DFT results

NaNi4(CO3)3(OH)3·3H2O (P6_3); r2SCAN+U+rVV10; electric field gradient Vzz at Na -0.47 ×10²¹ V/m²; Na-site field-gradient asymmetry parameter 0.00; Na quadrupolar coupling constant CQ (absolute value) 1.19 MHz; highest zero-field quadrupole resonance frequency of the Na nuclei 0.595 MHz; electric field gradient Vzz at C 2.79 ×10²¹ V/m²; C-site field-gradient asymmetry parameter 0.18